{"formula": "amorphous SiO2 with 4.1 OH per nm²", "case": "band of the Si-O stretch of OH bonded to Si (mixed with the bend of OH bonded to Si; motion of the slab's own bonds; the higher in wavenumber of 2 such; one mode per cell) at the reacting site after the step O-H* + SiMe3(OEt) → O-SiMe2(OEt)* + CH4, 1.5 nm² cell", "xc": "r2SCAN+rVV10", "remark": "one small patch, and a learned potential made the glass; the product may have lower forms", "avg. bond length (stretching bonds) [Å]": 1.598, "interatomic force constant along the bond axis, from the Cartesian Hessian [eV/Å²]": 31.4, "relative contribution of the named vibration to the band [%]": 64}